Relaxed structures from a DFT study of these cases:
- the reaction In* + F* + iPrOH(g) → In(OiPr)* + HF(g) at a top In atom (originally bonded to 6 F) on InF3(01-12)
- the reaction In(OiPr)* + 2 F* → In vacancy + InF2(OiPr)(g) at a top In atom (originally bonded to 6 F) on InF3(01-12)
- the reaction In* + 3 F* → In vacancy + InF3(g) at a top In atom (originally bonded to 6 F) on InF3(01-12)
- the reaction In* + 3 F* + iPrOH(g) → In vacancy + InF2(OiPr)(g) + HF(g) at a top In atom (originally bonded to 6 F) on InF3(01-12)
- the vacancy left by removing a top In atom (originally bonded to 6 F) and 3 F on InF3(01-12)
- the etch reaction InF3(s) + iPrOH(g) → InF2(OiPr)(g) + HF(g) of bulk InF3 (R-3c)
- a top In atom (originally bonded to 6 F) carrying 1 OiPr (the surface has 1 F fewer) on InF3(01-12)

They can include metastable forms and reference structures, such as a clean host or a free molecule. Learned potentials proposed many of the starting structures, and made any amorphous part.

A slab (C3F71H7In24O), relaxed in r2SCAN+rVV10 with the first 24 atoms held:
106
Lattice="11.4597 0 0 5.7299 10.2496 0 0 0 30" pbc="T T F"
F 4.925 1.24 6.003
F 10.655 1.24 6.003
F 7.801 6.435 6
F 13.531 6.436 6
F 10.554 8.828 6.565
F 16.284 8.828 6.565
F 7.689 9.105 6.56
F 13.419 9.105 6.56
F 5.389 3.709 6.727
F 11.118 3.709 6.727
F 2.524 3.971 6.723
F 8.254 3.971 6.723
In 0.406 0.037 7.272
In 6.136 0.037 7.272
F 1.966 1.437 7.312
F 7.696 1.437 7.312
In 3.796 2.465 7.317
In 9.526 2.465 7.317
In 6.662 5.218 7.319
In 12.392 5.218 7.319
F 4.825 6.239 7.313
F 10.555 6.239 7.314
In 9 7.645 7.278
In 14.73 7.645 7.277
F 4.728 0.993 8.483
F 10.461 0.997 8.483
F 7.559 6.717 8.464
F 13.287 6.72 8.463
F 9.625 8.365 9.13
F 15.359 8.37 9.125
F 6.769 9.586 9.127
F 12.502 9.58 9.12
F 3.716 3.334 9.201
F 9.447 3.334 9.202
F 6.619 4.303 9.187
F 12.347 4.304 9.187
F 5.838 6.76 10.519
F 11.565 6.76 10.528
F 3.006 0.864 10.624
F 8.742 0.866 10.615
F 8.788 5.91 10.625
F 14.518 5.904 10.614
F 5.957 1.759 10.712
F 11.685 1.755 10.725
In 4.091 2.56 11.107
In 9.821 2.562 11.11
In 6.941 5.104 11.095
In 12.67 5.103 11.097
In 15.518 7.645 11.089
In 9.79 7.651 11.099
In 6.939 10.227 11.112
In 12.673 10.231 11.097
F 7.926 8.453 11.502
F 13.656 8.453 11.483
F 5.095 4.3 11.581
F 10.824 4.301 11.585
F 16.597 9.34 11.58
F 10.872 9.35 11.57
F 2.314 3.449 11.678
F 8.045 3.452 11.681
F 7.247 5.897 13.012
F 12.992 5.902 13.007
F 4.425 6.865 12.997
F 10.146 6.888 13.014
F 1.363 0.607 13.1
F 7.115 0.633 13.075
F 4.246 1.827 13.064
F 9.975 1.827 13.07
F 6.325 3.463 13.73
F 12.057 3.473 13.734
F 14.883 9.206 13.718
F 9.195 9.261 13.726
F 3.35 4.002 14.845
In 4.872 2.554 14.909
In 10.611 2.55 14.915
F 9.049 3.941 14.879
In 7.211 4.967 14.869
In 12.951 4.981 14.869
In 4.343 7.727 14.883
In 10.084 7.753 14.902
F 11.957 8.734 14.876
F 6.154 8.765 14.929
In 7.748 10.162 14.949
In 13.475 10.165 14.921
F 5.625 6.222 15.486
F 11.351 6.212 15.462
F 8.493 6.439 15.497
F 14.211 6.494 15.495
F 6.17 1.079 15.639
F 9.051 1.372 15.642
F 3.287 1.451 15.644
F 11.904 1.097 15.655
F 6.074 3.753 16.198
F 11.817 3.763 16.199
O 8.963 8.975 16.223
F 14.682 8.962 16.204
H 7.797 7.827 17.482
C 8.594 8.576 17.556
H 10.144 7.069 17.672
H 7.201 10.221 17.797
C 9.81 7.96 18.215
H 10.629 8.683 18.247
H 3.126 0.319 18.331
C 8.083 9.8 18.291
H 9.585 7.646 19.235
H 7.788 9.54 19.309

A slab (C3F71H7In24O), relaxed in r2SCAN+rVV10 with the first 24 atoms held:
106
Lattice="11.4597 0 0 5.7299 10.2496 0 0 0 30" pbc="T T F"
F 4.925 1.24 6.003
F 10.655 1.24 6.003
F 7.801 6.435 6
F 13.531 6.436 6
F 10.554 8.828 6.565
F 16.284 8.828 6.565
F 7.689 9.105 6.56
F 13.419 9.105 6.56
F 5.389 3.709 6.727
F 11.118 3.709 6.727
F 2.524 3.971 6.723
F 8.254 3.971 6.723
In 0.406 0.037 7.272
In 6.136 0.037 7.272
F 1.966 1.437 7.312
F 7.696 1.437 7.312
In 3.796 2.465 7.317
In 9.526 2.465 7.317
In 6.662 5.218 7.319
In 12.392 5.218 7.319
F 4.825 6.239 7.313
F 10.555 6.239 7.314
In 9 7.645 7.278
In 14.73 7.645 7.277
F 4.733 0.991 8.482
F 10.46 0.997 8.483
F 7.559 6.719 8.463
F 13.292 6.714 8.465
F 9.615 8.383 9.124
F 15.359 8.37 9.125
F 6.768 9.591 9.129
F 12.497 9.569 9.117
F 3.707 3.304 9.219
F 9.438 3.34 9.199
F 6.618 4.304 9.188
F 12.343 4.3 9.183
F 5.837 6.76 10.516
F 11.548 6.761 10.498
F 3.009 0.857 10.642
F 8.725 0.876 10.6
F 8.773 5.908 10.625
F 14.515 5.906 10.622
F 5.929 1.752 10.749
F 11.676 1.762 10.718
In 9.809 2.566 11.104
In 6.927 5.098 11.102
In 12.657 5.113 11.085
In 15.52 7.645 11.089
In 9.775 7.652 11.08
In 6.932 10.237 11.112
In 12.664 10.225 11.089
In 4.07 2.558 11.152
F 7.921 8.463 11.51
F 13.657 8.452 11.479
F 5.078 4.303 11.58
F 10.81 4.309 11.572
F 10.868 9.337 11.578
F 16.591 9.35 11.576
F 8.03 3.447 11.696
F 2.291 3.461 11.687
F 7.244 5.895 13.014
F 12.96 5.95 12.98
F 4.463 6.891 12.999
F 10.146 6.893 12.993
F 7.122 0.613 13.061
F 1.374 0.654 13.089
F 4.173 1.833 13.133
F 9.983 1.834 13.06
F 12.047 3.521 13.725
F 14.901 9.223 13.704
F 9.184 9.274 13.737
F 6.242 3.503 13.765
F 3.306 4.024 14.814
In 12.946 5.041 14.846
In 2.065 0.012 14.945
In 10.608 2.582 14.898
F 9.017 3.94 14.859
In 7.197 4.985 14.882
In 4.402 7.781 14.876
In 10.067 7.758 14.875
F 6.219 8.843 14.902
F 11.884 8.829 14.949
In 13.5 10.175 14.912
In 4.837 2.566 14.983
F 14.237 6.544 15.437
F 5.654 6.281 15.508
F 11.376 6.288 15.474
F 8.514 6.46 15.463
F 6.306 1.188 15.611
F 9.106 1.363 15.64
F 11.933 1.168 15.671
O 3.36 1.398 15.894
F 6.063 3.813 16.241
F 11.758 3.843 16.173
F 8.909 8.909 16.211
F 14.717 8.983 16.195
C 3.255 1.427 17.356
H 2.007 3.188 17.384
H 3.756 3.518 17.537
H 2.413 0.772 17.61
H 10.506 10.164 17.596
H 5.352 1.575 17.844
C 2.944 2.836 17.812
C 4.515 0.89 17.999
H 2.859 2.862 18.9
H 4.358 0.794 19.075

A slab (C3F71H7In24O), relaxed in r2SCAN+rVV10 with the first 24 atoms held:
106
Lattice="11.4597 0 0 5.7299 10.2496 0 0 0 30" pbc="T T F"
F 4.925 1.24 6.003
F 10.655 1.24 6.003
F 7.801 6.435 6
F 13.531 6.436 6
F 10.554 8.828 6.565
F 16.284 8.828 6.565
F 7.689 9.105 6.56
F 13.419 9.105 6.56
F 5.389 3.709 6.727
F 11.118 3.709 6.727
F 2.524 3.971 6.723
F 8.254 3.971 6.723
In 0.406 0.037 7.272
In 6.136 0.037 7.272
F 1.966 1.437 7.312
F 7.696 1.437 7.312
In 3.796 2.465 7.317
In 9.526 2.465 7.317
In 6.662 5.218 7.319
In 12.392 5.218 7.319
F 4.825 6.239 7.313
F 10.555 6.239 7.314
In 9 7.645 7.278
In 14.73 7.645 7.277
F 4.734 0.993 8.481
F 10.463 1.002 8.486
F 7.558 6.718 8.463
F 13.291 6.717 8.463
F 9.621 8.381 9.121
F 15.353 8.373 9.126
F 6.769 9.589 9.127
F 12.495 9.579 9.126
F 3.709 3.302 9.222
F 9.433 3.343 9.195
F 6.613 4.294 9.181
F 12.35 4.303 9.185
F 5.828 6.754 10.506
F 11.56 6.767 10.499
F 3.013 0.858 10.635
F 8.719 0.875 10.604
F 8.774 5.905 10.613
F 14.514 5.91 10.623
F 11.679 1.757 10.726
F 5.927 1.75 10.756
In 9.809 2.565 11.095
In 6.927 5.097 11.086
In 12.659 5.114 11.092
In 9.78 7.645 11.076
In 15.519 7.649 11.09
In 6.939 10.23 11.112
In 12.661 10.226 11.105
In 4.069 2.557 11.157
F 10.805 4.313 11.549
F 7.92 8.447 11.488
F 13.663 8.462 11.503
F 5.08 4.301 11.583
F 10.866 9.332 11.587
F 16.594 9.35 11.574
F 8.03 3.449 11.686
F 2.294 3.46 11.695
F 7.232 5.894 12.996
F 12.983 5.944 12.989
F 4.458 6.911 13.007
F 10.162 6.863 12.978
F 1.408 0.619 13.088
F 7.104 0.62 13.086
F 4.171 1.821 13.138
F 9.964 1.843 13.05
F 12.018 3.551 13.707
F 9.16 9.227 13.734
F 14.924 9.255 13.736
F 6.251 3.47 13.765
F 3.358 4.049 14.811
F 9.061 4.011 14.843
In 10.591 2.599 14.883
In 7.199 4.988 14.859
In 12.972 5.02 14.851
In 10.1 7.726 14.858
In 4.4 7.782 14.892
F 11.95 8.743 14.88
In 13.483 10.178 14.934
In 4.834 2.544 14.989
F 6.271 8.758 14.961
In 7.794 10.227 14.964
F 8.475 6.505 15.439
F 11.804 1.068 15.53
F 5.61 6.226 15.494
F 11.353 6.208 15.476
F 14.224 6.556 15.453
F 9.012 1.442 15.625
F 6.183 1.072 15.679
O 3.253 1.464 15.899
F 11.875 3.746 16.182
F 6.149 3.764 16.22
F 9.061 8.934 16.213
F 14.728 9.006 16.214
C 3.321 1.407 17.36
H 4.484 3.252 17.533
H 4.163 0.755 17.615
H 2.715 3.454 17.618
H 7.561 10.074 17.575
H 1.196 1.488 17.723
C 2.041 0.836 17.938
C 3.552 2.808 17.892
H 2.149 0.746 19.021
H 3.624 2.781 18.981
